Computed values

Task: estimate the PET-OMAD-S (machine-learned potential) result for AlGa2N4Y [Pm, #6].
Answer: frequency of the lowest Γ-point optical mode (negative values denote imaginary frequencies) 111.5 cm-1

Q: What does PET-OMat-S (machine-learned potential) give for C4Si3Sn [P-43m, #215]?
A: The frequency of the lowest Γ-point optical mode (negative values denote imaginary frequencies) is 224.4 cm-1.

Task: estimate the Tersoff (force field) result for Ge5Si [P3m1, #156] ((0001) biaxial strain, ε = +1%).
Answer: frequency of the lowest Γ-point optical mode (negative values denote imaginary frequencies) 92.09 cm-1

Task: estimate the GGA-PBE result for BaTiO3 [Amm2].
Answer: frequency of the lowest Γ-point optical mode (negative values denote imaginary frequencies) -61.63 cm-1, mean high-frequency relative permittivity 5.665 and direction-averaged n(0) 2.380
In the lab, it shows a refractive index of 2.395 (orthorhombic, at 589 nm, least principal value). In the lab, BaTiO3 (P4mm) shows an electronic permittivity of 5.76 (square of refractive index).